Simulation summary

* cubic B3AlN4 (space group P-43m): RPBE volume per atom 7.2 Å^3/atom